Calculated properties

When C10H11Br2CuNO5S in No. 2 is calculated with r2SCAN+rVV10, the electron effective mass for density of states calculations is 14 m_0, the N_C (300 K) is 1.3e+21 cm^-3, the separation between the lowest conduction band and the next one of the same spin is 0.00 eV, the spin splitting between the conduction band edges is 1.03 eV, the effective mass of holes is 9.6 m_0 and the valence band DOS mass is 3.5 m_0. We ran r²SCAN on intermetallic Sr2Pt3AuSn4 in No. 115 and found that its average volume of strontium atoms by Bader partitioning is 19.4 Å^3, its average volume of platinum atoms by Bader partitioning is 28.0 Å^3, its average volume of gold atoms by Bader partitioning is 25.8 Å^3 and its average volume of tin atoms by Bader partitioning is 21.8 Å^3. We ran r²SCAN on intermetallic Mg5NiPd2In2 in No. 127 and found that its N(E_F) is 0.32 per eV per atom. When As2LiNbO6 in No. 5 is calculated with r2SCAN + SOC, the hole-band spin splitting is 14 meV, the spin splitting of the conduction band is 7 meV and the conduction-band spin-splitting constant α is 0.09 eV Å. When At2BrY in No. 12 is calculated with r2SCAN+rVV10, the electric field gradient V_zz at Y is 1.14 ×10²¹ V/m², the yttrium electric field gradient (EFG) asymmetry parameter is 0.69, the electric field gradient V_zz at At is -37.9 ×10²¹ V/m², the astatine electric field gradient (EFG) asymmetry parameter is 0.17, the electric field gradient V_zz at Br is -9.96 ×10²¹ V/m² and the bromine electric field gradient (EFG) asymmetry parameter is 0.23. We ran r²SCAN on intermetallic YMnAl in No. 74 and found that its plasma energy is 3.66 eV, its root-mean-square Fermi velocity is 3.56 ×10⁵ m/s, its ρλ is 14.6 ×10⁻¹⁶ Ω m², its minimum unscreened plasma frequency is 3.41 eV, its largest principal plasma frequency is 3.87 eV and its ρλ product along the best axis is 13.6 ×10⁻¹⁶ Ω m². When the magnesium zinc zirconium oxide MgZnZrO4 in No. 74 is calculated with r²SCAN, the electric field gradient V_zz at Mg is 0.69 ×10²¹ V/m², the magnesium electric field gradient (EFG) asymmetry parameter is 0.32, the Mg NQCC (absolute value) is 3.30 MHz, the highest Mg NQR frequency is 0.970 MHz, the electric field gradient V_zz at Zn is -2.56 ×10²¹ V/m² and the zinc electric field gradient (EFG) asymmetry parameter is 0.69. We ran r²SCAN on intermetallic Nb2Co2Pt in No. 127 and found that its volume scaling exponent of the magnetic moment is 5.96 and its bulk modulus B is 223 GPa. We ran r2SCAN+rVV10 on the rubidium copper iridium chloride RbCuIrCl6 in No. 5 and found that its per-atom electron population of the occupied Cl(3p) states is 5.4 and its VBM-referenced center of mass of the occupied Cl 3p partial DOS is -3.27 eV. When the lanthanum aluminum nitride La2AlN3 in No. 15 is calculated with r²SCAN, the modulus of rigidity (G) is 66.1 GPa, the Young's modulus is 170 GPa, the transverse contraction ratio is 0.29, the density is 6.26 g/cm^3, the bulk modulus B is 131 GPa and the universal elastic anisotropy (A_U) is 0.73. We ran r²SCAN on Fe3Pd13 in Amm2 and found that its volume scaling exponent of the magnetic moment is 0.11 and its bulk modulus B is 182 GPa. We ran r²SCAN on parkerite-type Bi2Ni3S2 and found that its real part ε_1 of the complex permittivity for 633 nm light is -0.72 and its imaginary permittivity ε″ at 633 nm is 17.